{"formula": "uncoated TiN(100) substrate", "case": "ordered monolayer of the carboxylic acid C12H25NO2 (R-COOH → RCOO* + ½ H2, R = 11-aminoundecyl), packing density 4.48 molecules/nm², 2 per supercell", "xc": "rev-vdW-DF2", "remark": "this kind of calculation missed its lab check", "monolayer thickness (from the uncoated surface's top atom to the molecules', not counting H) [Å]": 14.6}
{"formula": "elemental silicon-I", "case": "complex of S on a lattice site and Ge on a lattice site, spin state with total moment 1 μB for defect charge +1 and 0 μB for defect charge 0", "xc": "HISS", "remark": "such values missed their lab check", "vertical emission energy if radiative (electron capture at charge +1) [eV]": 0.09, "vertical photoionization energy (electron release from charge 0) [eV]": 0.14, "vertical emission energy if radiative (hole capture at charge 0) [eV]": 1.28, "vertical photoionization energy (hole release from charge +1) [eV]": 1.33}